[DFT (PBEsol)] TlOCl, sheet: E_vac − E_CBM = 6.32 eV
[DFT (PBEsol)] (001)-oriented Mg₂GeO₄ surface in #70, 10.8 Å slab: E_vac − E_CBM = 3.86 eV
[MS-PBEl] ordered Zr₀.₇₅Ti₀.₂₅S₂ in #166, 2D sheet, 1-layer-thick film: E_vac − E_CBM = 5.40 eV
[HISS] (001)-oriented MgAgCl₃ surface in #11, 17.7 Å slab: E_vac − E_CBM = 3.21 eV
[hybrid DFT (HSE06)] (0001)-oriented CaZrO₃ surface in #148, 10.1 Å slab: E_vac − E_CBM = 0.59 eV
[MS2] (100)-oriented CdHg₂STe₂ surface in #36, 13.3 Å slab: E_vac − E_CBM = 4.45 eV
[hybrid DFT (HSE06)] KYTe2 in R-3m, (10-10) surface, 5.1 Å film: E_vac − E_CBM = 2.98 eV
[HSE06+D3(BJ)] Mn2CoO6 in C2/m, sheet, 1 layer (remark: not the ground state): E_vac − E_CBM = 6.73 eV